DFT (r2SCAN) predicts that an In atom (bonded to 6 O; 3.72 Å from the defect) at an O vacancy holding one H (charge +1; as H on metal; the missing O was bonded to 3 In and 1 Zn; nearest metals Zn at 2.1 Å, In at 2.1 Å, In at 2.6 Å, In at 2.8 Å and Ga at 3.0 Å) in amorphous InGaZnO4 (remark: such values missed their lab check, which had only other elements; a learned potential made the glass; the structure isn't a minimum in HSE06) has a C_Q (e²qQ/h) of ¹¹⁵In of 217 MHz and an asymmetry η_Q of the quadrupole coupling tensor of 0.39.